First-principles data

| formula | space group | case | method | remark | result |
|---|---|---|---|---|---|
| LiMgCdInTe4 | I-4 | - | r2SCAN with the gap of HSE06, with independent particles | - | extinction coefficient k of the film at 248 nm 1.47; index of refraction of the film at 248 nm 2.83 |
| (210) LiZnGe surface | F-43m | another cut | GGA-PBEsol | - | surface energy σ 0.75 J/m² |
| Re2IrB6 | Pmmn | - | r²SCAN | - | K_0 318 GPa |
| HfNiSi | Pnma | - | r²SCAN | - | mean atomic volume 14.4 Å^3/atom |
| LiMg3Pd3GeSb2 | Imm2 | - | r2SCAN+rVV10 | - | shear modulus of elasticity 35 GPa; Young's modulus (Y) 93 GPa |
| Se8S | P2/c | temperature: 600, bands: hse06, carriers: electrons, doping: 19 | AMSET without the carriers' screening of phonons (r2SCAN's bands fitted to HSE06's, with spin-orbit coupling) | - | Seebeck coefficient calculated with AMSET at 600 K and an electron concentration of 10¹⁹ cm⁻³ -447 uV/K; n-type PF_max at 600 K calculated with AMSET 34.9 μW/(cm K²); peak n-type thermoelectric power factor S²σ at 600 K along the most favorable axis, from AMSET 84.6 μW/(cm K²); AMSET peak σS² along the most favourable axis divided by σS² along the least favourable axis at equal n-type doping and 600 K 14.2; ZT at optimal n-type doping (T = 600 K, assumed κ_L) 1.31 |
| Na2AgPO4 | Pmn21 | - | HSE | - | formation energy per atom -1.90 eV atom⁻¹ |
| Si2OS3 | P2/c | - | r2SCAN+rVV10 | - | mean atomic volume 22.5 Å^3/atom |
| (310) Zr3GaN surface | Pm-3m | - | r²SCAN | perhaps lowered by a distortion | surface energy σ 1.60 J/m² |
| NdTiNbO6 | P3 | - | GGA-PBEsol | - | Hubbard-I promotion energy of an f electron into empty conduction states 6.7 eV |
| B-type scandium sesquioxide | C2/m | - | a fit to the RPA's screening (on r2SCAN's bands) | - | inverse screening length 1.47 Å⁻¹ |
| CdZnP4 | Pc | (102) surface | r²SCAN | - | surface energy σ 0.68 J/m² |
| Be4Pd2Se5S | P-4m2 | - | Slack's formula on r2SCAN's elastic constants | - | κ_L (Slack, 300 K) 2.0 W/mK |
| VIrGe | F-43m | - | r2SCAN+rVV10 | - | shear modulus of elasticity 74 GPa; Young's modulus (Y) 199 GPa |
| (331) Fe3Pt surface | Fm-3m | - | r²SCAN | - | surface energy σ 2.20 J/m² |
| CdAs2 | Pna21 | temperature: 300, bands: hse06, carriers: holes, doping: 19 | r2SCAN's bands fitted to HSE06's (with spin-orbit coupling) | - | band gap used in the calculation (HSE06 with spin-orbit coupling) 1.65 eV |